r²SCAN predicts that BaNdGaO4 [I4mm, No. 107] has a bulk modulus of 142 GPa.
HSE06 with independent particles gives double perovskite Ba2MgMoO6 (wavelength: 193) an absorption coefficient at 193 nm on HSE06's bands of 37.80 per μm, an electronic permittivity by independent particles on HSE06's bands of 4.64 and a Abbe number on HSE06's bands of 18.5.
Slack's formula on r²SCAN+rVV10's elastic constants gives Sr2P2Se6 [P21/c, No. 14] a lattice thermal conductivity at 300 K by Slack's formula of 0.965 W/(m K).
a photodiode's simulation (drift-diffusion, with HSE06's gap and carriers and r²SCAN's spectrum) gives LaSeI [Pmmn, No. 59] (wavelength: 193, thickness: 2000, diameter: 50, bias: 3, gap: HSE06, bands: hse06) a photodiode bandwidth of 0.94 GHz, a quantum efficiency at 193 nm of 100 %, a bandwidth-efficiency product of 0.94 GHz and a saturation current density of 51.5 A/cm².
r²SCAN predicts that Al2GeSe [I-42d] has a lattice thermal conductivity along a at 300 K by the Boltzmann equation in r2SCAN of 22.81 W/(m K), a lattice thermal conductivity along b at 300 K by the Boltzmann equation in r2SCAN of 22.81 W/(m K), a lattice thermal conductivity along c at 300 K by the Boltzmann equation in r2SCAN of 21.65 W/(m K), a free path beyond which half of the heat is carried at 300 K by the Boltzmann equation in r2SCAN of 226.1 nm, a mean lattice thermal conductivity with one isotope of each element at 300 K by the Boltzmann equation in r2SCAN of 23.86 W/(m K) and a share of the heat-carrying phonons' scattering that is by four-phonon collisions at 300 K by the Boltzmann equation in r2SCAN of 9.4 %.
strained cells' stresses (r²SCAN) gives MgSnP2 [I-42d, No. 122] (temperature: 900, bands: hse06, carriers: electrons, doping: 19) a longitudinal modulus, as AMSET was given it of 102 GPa.
r²SCAN+rVV10 predicts that Hg2CdTe2S [Imm2, No. 44] has a bulk modulus of 48 GPa.
linear response in r²SCAN gives PdP3 [Im-3, No. 204] an electron-phonon coupling λ of 0.65.
Boltzmann equation in the hybrid HSE06 gives HgZn2S3 [Cc, No. 9] (temperature: 300) a mean lattice thermal conductivity at 300 K by the Boltzmann equation in HSE06 of 3.16 W/(m K), a lattice thermal conductivity in its worst direction at 300 K by the Boltzmann equation in HSE06 of 2.81 W/(m K), a ratio of the best direction's lattice thermal conductivity to the worst's at 300 K by the Boltzmann equation in HSE06 of 1.24, a mean width of the phonons, as a share of their frequency, at 300 K by the Boltzmann equation in HSE06 of 1.94 % and a share of the lattice thermal conductivity that is tunnelling between modes at 300 K by the Boltzmann equation in HSE06 of 4.11 %.
r²SCANh gives Hf2TiO6 [P42/mnm, No. 136] an electronic permittivity of 4.81, a lowest optical vibration at Γ of 70 cm⁻¹ and a highest vibration at Γ, with the longitudinal shift of 818 cm⁻¹.
Boltzmann transport with scattering in proportion to the density of states (r²SCAN's bands fitted to HSE06's, with spin-orbit coupling) gives Zn4Se3S [R3m] (temperature: 600, bands: hse06, doping: 19) a Seebeck coefficient with 10¹⁹ electrons per cm³ at 600 K, with scattering in proportion to the density of states of -118 μV/K and a Seebeck coefficient with 10¹⁹ holes per cm³ at 600 K, with scattering in proportion to the density of states of 271 μV/K.
r²SCAN gives a Mg2Ni5B4(001) slab [C2/m, No. 12] (spin-unpolarized) a work function of 3.81 eV.